- Mn5Fe3Co4Si4 [P-43m]: DFT (PBEsol) (remark: doubtful) energy relative to the composition-weighted average of Mn2CoSi and Fe2CoSi in their F-43m forms -21.31 meV atom⁻¹
- MnFeCoSi [F-43m]: r2SCAN meta-GGA (remark: doubtful: it includes the strain energy of another functional's geometry) energy relative to the composition-weighted average of Mn2CoSi and Fe2CoSi in their F-43m forms 3.661 meV atom⁻¹